Ga₇CuCa₂ (space group P4mm) / DFT (r2SCAN) / reflectivity at 450 nm 62 % / reflectivity at 550 nm 60 % / reflectivity at 633 nm 62 % / reflectivity at 650 nm 62 %
AlTi₄ (space group Imma) / DFT (r2SCAN) / resistivity–mean free path product along the worst axis 121 ×10⁻¹⁶ Ω m²